Computed values

r2SCAN meta-GGA predicts that a neutral S vacancy in Pb$_4$SSe$_3$ [No. 123] (32 atoms/cell) has an average nearest-neighbor outward relaxation at the defect site of -0.031 Å and a largest atomic shift in the host crystal of 0.128 Å. r2SCAN meta-GGA predicts that a substitutional P impurity in c-silicon (substitution level 1/32) has a computed maximum gap around the Fermi energy of 0.774 eV and a computed HOMO-LUMO gap of 0.000 eV. Measurements on undoped Si (diamond structure, Fd-3m) find a band gap of 1.1 eV (0 K). DFT (PBE) predicts that the (010) surface of TiPtSiGe [Pmc21] (19.6 Å film) has a workfunction of 4.77 eV. DFT (PBEsol) gives the In$_2$NSb(11-20) surface [No. 160] (3.9 Å slab) an average distance from each atom to its closest neighbor of 2.254 Å, a film thickness (nucleus to nucleus) of 3.295 Å and a shortest interatomic distance of 2.071 Å. DFT (PBEsol) predicts that Cl on the O site (next to 1 Ta and 2 W) in WTaO$_4$ [No. 65] (doped with 6.25% chlorine) (remark: doubtful: the cells may differ in a second way, such as a distortion that only some of them made, so their differences needn't come from the stated change) has a DOS within ~0.4 eV of E$_F$ of 0.343 states/eV per atom. r2SCAN meta-GGA gives the wurtzite aluminium phosphide(10-10) surface (13.4 Å slab) an EA of 3.82 eV. DFT (PBEsol) gives the (010) surface of Pd3P [Pnma] (7.4 Å film) a surface formation energy of 1.49 J/m². PBE+D3 gives the ZnMgO$_2$(11-20) surface [No. 166] (6.0 Å slab) (remark: doubtful: it includes the strain energy of another functional's geometry) a surface formation energy of 2.23 J/m². DFT (PBE) gives the Na$_9$Ba(11-20) surface [No. 187] (5.8 Å slab) an average distance from each atom to its closest neighbor of 3.695 Å, a film thickness (nucleus to nucleus) of 5.137 Å and a shortest interatomic distance of 3.631 Å. r2SCAN meta-GGA gives a neutral Te-on-Zn antisite in Hg3ZnSe2Te2 [P1] (32-atom cell) a computed HOMO-LUMO gap of 0.105 eV. r2SCAN meta-GGA gives Ti6CN5 [C2/m] a DOS within ~0.4 eV of E$_F$ of 0.361 states/eV per atom. PET-OMAD-S (machine-learned potential) gives the GaInBAs$_3$(11-20) surface [No. 156] (7.8 Å slab) a surface formation energy of 0.33 J/m².